## La3NTe (Cmcm, no. 63)
r2SCAN+rVV10 results
volume: 26.5 Å^3/atom

## LuSeCl (Pmmn, no. 59)
DD-RSH-CAM with spin-orbit coupling results
theoretical band gap: 3.82 eV